Relaxed structures from a DFT study of W on Ag's site at the 1/2⟨110⟩ edge dislocation in Ag (Fm-3m)

They can include metastable forms and reference structures, such as a clean host or a free molecule. Learned potentials proposed many of the starting structures, and made any amorphous part.

The defect in the perfect supercell (Ag287W), relaxed in PBEsol with the first 48 atoms held:
288
Lattice="22.9323 0 0 11.4661 21.0646 0 0 0 9.93" pbc="T T T"
Ag 5.733 7.022 0
Ag 8.6 7.022 0
Ag 11.466 7.022 0
Ag 14.333 7.022 0
Ag 10.033 2.341 0.828
Ag 18.633 9.362 0.828
Ag 21.499 9.362 0.828
Ag 24.366 9.362 0.828
Ag 21.499 16.384 0.828
Ag 8.6 4.681 1.655
Ag 11.466 4.681 1.655
Ag 20.066 11.703 1.655
Ag 22.932 11.703 1.655
Ag 10.033 0 2.483
Ag 7.166 7.022 2.483
Ag 10.033 7.022 2.483
Ag 12.899 7.022 2.483
Ag 21.499 14.043 2.483
Ag 17.199 9.362 3.31
Ag 20.066 9.362 3.31
Ag 22.932 9.362 3.31
Ag 25.799 9.362 3.31
Ag 10.033 4.681 4.138
Ag 21.499 11.703 4.138
Ag 5.733 7.022 4.965
Ag 8.6 7.022 4.965
Ag 11.466 7.022 4.965
Ag 14.333 7.022 4.965
Ag 10.033 2.341 5.793
Ag 18.633 9.362 5.793
Ag 21.499 9.362 5.793
Ag 24.366 9.362 5.793
Ag 21.499 16.384 5.793
Ag 8.6 4.681 6.62
Ag 11.466 4.681 6.62
Ag 20.066 11.703 6.62
Ag 22.932 11.703 6.62
Ag 10.033 0 7.448
Ag 7.166 7.022 7.448
Ag 10.033 7.022 7.448
Ag 12.899 7.022 7.448
Ag 21.499 14.043 7.448
Ag 17.199 9.362 8.275
Ag 20.066 9.362 8.275
Ag 22.932 9.362 8.275
Ag 25.799 9.362 8.275
Ag 10.033 4.681 9.103
Ag 21.499 11.703 9.103
Ag 8.599 0 0
Ag 11.467 0 0
Ag 17.201 7.019 -0.001
Ag 20.066 7.02 0.001
Ag 22.932 7.019 0.002
Ag 17.201 14.044 0
Ag 20.067 14.044 -0.001
Ag 22.933 14.044 0
Ag 25.799 14.043 0.001
Ag 11.453 21.044 0.001
Ag 31.547 21.042 0.001
Ag 14.327 21.062 0.001
Ag 25.803 21.062 0
Ag 28.671 21.06 0.004
Ag 1.432 2.336 0.83
Ag 4.298 2.338 0.827
Ag 7.165 2.339 0.828
Ag 12.9 2.338 0.829
Ag 15.765 2.338 0.828
Ag 18.633 2.336 0.831
Ag 21.498 2.335 0.83
Ag 7.166 9.365 0.827
Ag 10.033 9.365 0.827
Ag 12.898 9.365 0.827
Ag 15.768 9.358 0.827
Ag 27.23 9.359 0.828
Ag 10.034 16.407 0.804
Ag 12.91 16.379 0.827
Ag 15.767 16.385 0.826
Ag 18.633 16.385 0.827
Ag 24.367 16.385 0.829
Ag 27.234 16.384 0.827
Ag 30.091 16.377 0.829
Ag 11.455 18.725 1.637
Ag 14.328 18.723 1.648
Ag 28.671 18.721 1.649
Ag 31.553 18.722 1.637
Ag 2.868 4.684 1.656
Ag 5.732 4.679 1.655
Ag 14.332 4.678 1.656
Ag 17.196 4.682 1.658
Ag 20.066 4.676 1.657
Ag 22.931 4.676 1.659
Ag 8.601 11.708 1.653
Ag 11.467 11.707 1.654
Ag 14.335 11.701 1.652
Ag 17.199 11.704 1.655
Ag 25.799 11.704 1.655
Ag 28.664 11.701 1.653
Ag 17.196 18.725 1.657
Ag 20.064 18.725 1.655
Ag 22.934 18.724 1.655
Ag 25.803 18.723 1.658
Ag 4.298 0 2.481
Ag 7.164 0.001 2.481
Ag 12.901 -0.001 2.483
Ag 15.768 -0.002 2.484
Ag 21.499 0.007 2.498
Ag 4.301 7.023 2.484
Ag 15.764 7.022 2.485
Ag 18.633 7.02 2.483
Ag 21.499 7.022 2.482
Ag 24.365 7.021 2.483
Ag 10.034 14.05 2.479
Ag 12.901 14.044 2.48
Ag 15.765 14.047 2.481
Ag 18.633 14.044 2.482
Ag 24.366 14.045 2.482
Ag 27.233 14.045 2.482
Ag 30.097 14.042 2.482
Ag 12.895 21.061 2.486
Ag 30.104 21.06 2.486
Ag 2.865 2.34 3.308
Ag 5.732 2.341 3.311
Ag 8.599 2.341 3.31
Ag 11.466 2.341 3.31
Ag 14.334 2.339 3.313
Ag 17.2 2.337 3.309
Ag 20.064 2.34 3.315
Ag 22.932 2.338 3.315
Ag 5.733 9.363 3.311
Ag 8.599 9.363 3.308
Ag 11.466 9.363 3.309
Ag 14.332 9.364 3.31
Ag 11.465 16.388 3.299
Ag 14.33 16.387 3.31
Ag 17.199 16.385 3.309
Ag 20.066 16.384 3.312
Ag 22.933 16.384 3.311
Ag 25.8 16.384 3.312
Ag 28.667 16.385 3.312
Ag 31.533 16.387 3.3
Ag 4.299 4.68 4.139
Ag 7.166 4.682 4.138
Ag 12.9 4.682 4.138
Ag 15.767 4.678 4.14
Ag 18.632 4.68 4.139
Ag 21.499 4.684 4.139
Ag 24.364 4.681 4.138
Ag 7.168 11.703 4.138
Ag 10.033 11.701 4.137
Ag 12.9 11.704 4.136
Ag 15.765 11.706 4.136
Ag 18.632 11.702 4.137
Ag 24.366 11.702 4.137
Ag 27.233 11.704 4.136
Ag 12.896 18.724 4.139
Ag 15.76 18.725 4.137
Ag 18.632 18.725 4.138
Ag 21.499 18.724 4.138
Ag 24.366 18.724 4.138
Ag 27.238 18.723 4.139
Ag 30.102 18.724 4.136
Ag 32.965 18.724 4.138
Ag 2.865 -0.001 4.963
Ag 5.732 0 4.964
Ag 8.599 0 4.965
Ag 11.466 0 4.964
Ag 14.333 -0.001 4.967
Ag 17.2 7.02 4.965
Ag 20.066 7.021 4.967
Ag 22.933 7.021 4.967
Ag 25.799 7.021 4.964
Ag 8.6 14.046 4.96
Ag 11.468 14.045 4.96
Ag 14.332 14.047 4.966
Ag 17.199 14.045 4.963
Ag 20.066 14.043 4.965
Ag 22.933 14.043 4.965
Ag 25.8 14.043 4.964
Ag 28.667 14.044 4.967
Ag 11.465 21.062 4.975
Ag 28.668 21.061 4.965
Ag 31.533 21.061 4.977
Ag 1.435 2.342 5.794
Ag 4.298 2.339 5.793
Ag 7.166 2.34 5.793
Ag 12.899 2.34 5.794
Ag 15.767 2.337 5.795
Ag 18.631 2.34 5.795
Ag 21.499 2.334 5.796
Ag 7.167 9.363 5.793
Ag 10.033 9.362 5.794
Ag 12.899 9.364 5.792
Ag 15.768 9.362 5.79
Ag 27.231 9.361 5.791
Ag 10.034 16.378 5.777
Ag 12.894 16.389 5.79
Ag 15.764 16.386 5.792
Ag 18.631 16.385 5.793
Ag 24.368 16.383 5.795
Ag 27.234 16.384 5.794
Ag 30.103 16.388 5.79
Ag 2.868 4.683 6.622
Ag 5.733 4.68 6.62
Ag 14.333 4.68 6.621
Ag 17.197 4.683 6.623
Ag 20.065 4.677 6.621
Ag 22.931 4.676 6.622
Ag 8.601 11.708 6.617
Ag 11.466 11.708 6.618
Ag 14.336 11.702 6.618
Ag 17.2 11.706 6.619
Ag 25.8 11.705 6.62
Ag 28.664 11.7 6.619
Ag 11.445 18.727 6.639
Ag 14.327 18.727 6.627
Ag 17.195 18.726 6.617
Ag 20.064 18.725 6.621
Ag 22.934 18.724 6.621
Ag 25.802 18.723 6.618
Ag 28.67 18.725 6.627
Ag 31.543 18.724 6.639
Ag 1.441 0.007 7.446
Ag 4.297 0 7.448
Ag 7.165 -0.001 7.447
Ag 12.899 -0.001 7.449
Ag 15.765 -0.001 7.45
Ag 18.622 0.005 7.448
Ag 4.302 7.026 7.447
Ag 15.764 7.026 7.448
Ag 18.634 7.019 7.449
Ag 21.499 7.019 7.448
Ag 24.366 7.019 7.448
Ag 10.034 14.049 7.446
Ag 12.899 14.048 7.445
Ag 15.767 14.046 7.447
Ag 18.632 14.046 7.447
Ag 24.367 14.045 7.448
Ag 27.233 14.046 7.449
Ag 30.1 14.048 7.445
Ag 32.964 21.041 7.472
Ag 2.867 2.342 8.278
Ag 5.733 2.341 8.274
Ag 8.599 2.341 8.276
Ag 11.465 2.341 8.276
Ag 14.331 2.34 8.275
Ag 17.198 2.342 8.279
Ag 20.067 2.333 8.277
Ag 22.929 2.331 8.277
Ag 5.735 9.366 8.276
Ag 8.6 9.365 8.273
Ag 11.466 9.364 8.274
Ag 14.331 9.366 8.276
Ag 11.451 16.407 8.274
Ag 14.328 16.388 8.272
Ag 17.195 16.387 8.275
Ag 20.065 16.384 8.276
Ag 22.933 16.384 8.276
Ag 25.802 16.385 8.278
Ag 28.671 16.387 8.274
Ag 31.545 16.404 8.275
Ag 4.301 4.683 9.102
Ag 7.167 4.682 9.103
Ag 12.899 4.681 9.103
Ag 15.764 4.682 9.105
Ag 18.634 4.675 9.105
Ag 21.499 4.68 9.105
Ag 24.363 4.675 9.103
Ag 7.169 11.709 9.102
Ag 10.033 11.704 9.101
Ag 12.898 11.71 9.101
Ag 15.768 11.702 9.1
Ag 18.633 11.703 9.102
Ag 24.365 11.702 9.103
Ag 27.231 11.701 9.103
Ag 12.871 18.725 9.102
Ag 15.763 18.725 9.102
Ag 18.631 18.725 9.102
Ag 21.499 18.724 9.103
Ag 24.367 18.724 9.104
Ag 27.235 18.724 9.103
Ag 30.127 18.724 9.103
W 32.965 18.724 9.103
Ag 5.73 -0.001 9.927
Ag 25.797 7.018 9.929
Ag 14.335 14.042 9.926
Ag 28.665 14.042 9.927
Ag 8.603 14.053 9.928
Ag 11.465 14.051 9.929
